Computed values

Ga4AlB3Sb8 [Pmm2]
functional: PET-OMat-S (machine-learned potential)
ΔE_f: 0.18 eV per atom

Ag3CuSe2 [Ibam]
functional: HSE06
remark: doubtful: it includes the strain energy of another functional's geometry
ΔE_f: -0.16 eV per atom